{"formula": "vacuum-separated ZrO2 (001) slab containing 6 cation planes and constructed from the nonpolar orthorhombic structure (space group Pbcn)", "case": "indexed on a 5.0 × 5.6 × 5.2 Å cell, with 1 H2O taken up on each face per 28 Å² cell", "xc": "r2SCAN on r2SCAN+rVV10 geometries", "remark": "not checked against measurements; the Pbcn crystal isn't quite a minimum; it may have no barrier to the lower form; sensitive to the arrangement of H; only metastable", "magnitude of the difference between its faces' vacuum levels [eV]": 0.00}
{"formula": "gas-phase reaction Sb(NMe2)3 + NH3 → Sb(NH2)(NMe2)2 + HNMe2", "xc": "CCSD(T)//PBE0-D3(BJ)", "remark": "not checked against measurements; the barrier from the reactants' complex may be much higher", "activation enthalpy at 298 K (one step, from separated reactants) [kJ/mol]": 74.4}
{"formula": "freestanding (111) film of cubic-phase CeO2 (fluorite, space group Fm-3m) with a thickness of 4 cation layers", "case": "bare", "xc": "one-shot HSE06 on r2SCAN+rVV10 orbitals and geometries", "remark": "not checked against measurements", "surface energy (mean of both faces) [J/m²]": 0.81, "energy relative to the bulk cubic (fluorite, Fm-3m) phase [meV per cation]": 321.1}
{"formula": "gaseous Ta(NEt)Cl3", "xc": "PBE0-D3(BJ)", "Ta-N distance (centre to ligand) [Å]": 1.737, "Ta-Cl distance (centre to ligand) [Å]": 2.285, "intrinsic atomic orbital charge on the central Ta [e]": 1.27, "Bader charge on the central Ta [e]": 2.46}
{"formula": "melt-quenched amorphous InGaZnO4 (quench rate 270 K/ps)", "case": "O atom (bonded to 1 In, 1 Ga and 1 Zn; to 1 In, 1 Ga and 2 Zn without the defect; 3.70 Å from the defect) at interstitial H (charge -1; as H on metal; nearest metals Zn at 1.6 Å, Zn at 2.0 Å, In at 2.7 Å, Ga at 2.8 Å and Zn at 3.1 Å)", "xc": "HSE06 on r2SCAN geometries", "remark": "such values missed their lab check; a learned potential made the glass; usually not the lowest form at this charge; includes a lasting rearrangement of the glass", "quadrupole coupling C_Q of ¹⁷O [MHz]": 4.22}
{"formula": "(2×1)-reconstructed Ge(100) surface with each dimer atom capped by a single H", "case": "etch step (*Ge)2(*GeH)GeH + HF(g) → (*Ge)2GeHF + *GeH2 (HF breaking the Ge-Ge dimer bond), 1.28 nm² cell", "xc": "r2SCAN+rVV10", "remark": "not checked against measurements", "adsorption energy before reaction (negative if bound) [eV]": -0.19, "reaction energy (from the separated reactants to the product) [eV]": -0.34}
{"formula": "CH2CHCHCH adsorbed on Rh(111)", "xc": "rev-vdW-DF2", "net Bader charge on the adsorbate [e]": -0.26, "work function change on adsorption (one adsorbate per 1.01 nm²) [eV]": -0.67, "highest harmonic wavenumber of the adsorbate [cm-1]": 3039}
{"formula": "CH3I adsorbed on bare Cu(111)", "case": "coverage 1.14 per nm², intact", "xc": "r2SCAN+rVV10", "deformation energy of the surface [eV]": 0.03, "deformation energy of the adsorbate [eV]": 0.01, "interaction energy of the deformed adsorbate and surface [eV]": -0.78, "nonlocal dispersion term of the adsorption energy [eV]": -0.33, "zero-point energy change on adsorption [eV]": 0.00, "highest harmonic wavenumber of the adsorbate [cm-1]": 3194}
{"formula": "a-Ga-Zn-O (cation ratio Ga:Zn = 1:5)", "case": "Zn atom (bonded to 4 O; 3.76 Å from the defect) at an O vacancy (charge 0; the missing O was bonded to 4 Zn; nearest metals Zn at 1.4 Å, Zn at 1.9 Å, Zn at 1.9 Å, Ga at 3.3 Å and Zn at 3.5 Å)", "xc": "r²SCAN", "remark": "such values missed their lab check; a learned potential made the glass", "quadrupole coupling C_Q of ⁶⁷Zn [MHz]": -19.1, "field-gradient asymmetry η": 0.63}
{"formula": "a-WO3 surface (4.1 OH nm⁻²) representing the native oxide of tungsten", "case": "reaction O-H* + Hf(NMe2)4 → O-Hf(NMe2)3* + HNMe2 (Hf(NMe2)4 = tetrakis(dimethylamido)hafnium) at a full inhibitor layer of trimethoxy(propyl)silane (bound by Si(nPr)(OMe)3 + H* → SiC5H13O2* + CH4O; 2.0 per nm²), less one molecule per cell,, 1.46 nm² cell, gas at 10 Pa", "xc": "transition-state theory on HSE06-D3(BJ)//r2SCAN+rVV10", "remark": "not checked against measurements; from a constrained structure, not a true saddle; one patch of a glass that a learned potential made; with estimated vibrations", "Arrhenius activation energy of the reaction from the adsorbed state (250 °C) [eV]": 0.22, "log10 of the rate constant of the reaction from the adsorbed state in s⁻¹ (250 °C)": 7.8, "log10 of the reverse rate constant in s⁻¹ (250 °C)": 2.1, "log10 of the reaction probability per collision (250 °C)": -1.5}
{"formula": "monoclinic CuAl", "sg": "C2/m", "case": "W-on-Cu substitution, the 4i Cu site whose nearest neighbor is Al at 2.38 Å, cell with β = 125°", "xc": "r2SCAN + defect scattering theory", "remark": "not checked against measurements", "residual resistivity in the dilute limit (averaged over directions) [μΩ cm per at.%]": 39.9, "residual resistivity in the dilute limit (along a) [μΩ cm per at.%]": 47.0, "residual resistivity in the dilute limit (along b) [μΩ cm per at.%]": 34.4, "residual resistivity in the dilute limit (along c) [μΩ cm per at.%]": 34.8}
{"formula": "tetragonal MgPd5P", "sg": "P4/mmm", "case": "r2SCAN structure", "xc": "LAK + Boltzmann transport with a constant mean free path", "remark": "the same calculation in r2SCAN missed its lab check; the mean Hall coefficient's sign depends on the scattering that is assumed", "ordinary weak-field Hall coefficient at 295 K (negative if electron-like) (field along a) [×10⁻¹⁰ m³/C]": 5.09, "ordinary weak-field Hall coefficient at 295 K (negative if electron-like) (field along c) [×10⁻¹⁰ m³/C]": 0.009, "ordinary weak-field Hall coefficient at 295 K (negative if electron-like) (averaged over directions) [×10⁻¹⁰ m³/C]": 3.40}
{"formula": "elemental silicon (Si)", "case": "As interstitial, charge 0, spin 1/2, about Cs symmetry, nucleus: Si with 4 Si at 2.32 to 2.36 Å, 4.72 Å from the atom with the most spin, mean of 2 alike", "xc": "r2SCAN on HSE06 geometries", "remark": "the isotropic part lacks core polarization", "isotropic ²⁹Si hyperfine coupling a [MHz]": -48.1, "axial ²⁹Si hyperfine coupling b (A∥ = a + 2b) [MHz]": -4.43}
{"formula": "gas-phase dissociative electron attachment e⁻ + GeH(OMe)3 → GeH(OMe)2 + OCH3⁻", "xc": "r2SCAN-D4//ωB97X-D3(BJ)", "remark": "not checked against measurements", "thermochemical threshold energy at 0 K [eV]": 2.18}
{"formula": "gas-phase dissociative ionization e⁻ + SiCl2(NHtBu) → SiCl2⁺ + NHtBu + 2 e⁻", "xc": "ωB97M-V//ωB97X-D3(BJ)", "remark": "not checked against measurements", "thermochemical threshold energy at 0 K [eV]": 12.04}
{"formula": "clean Ru(0001)", "case": "reaction HfCp(NMe2)3 → Hf(C5H5)(NMe2)2* + NMe2* (HfCp(NMe2)3 = (cyclopentadienyl)tris(dimethylamido)hafnium) at a full inhibitor layer of ethanol (bound by EtOH → C2H5O* + ½ H2; 5.7 per nm²), 1.57 nm² cell, gas at 10 Pa", "xc": "transition-state theory on rev-vdW-DF2//r2SCAN+rVV10", "remark": "not checked against measurements; an unconfirmed saddle; includes a rearrangement of the surface; the inhibitors move aside, over an unknown barrier; with estimated vibrations", "log10 of the rate constant of the reaction from the adsorbed state in s⁻¹ (250 °C)": -8.7}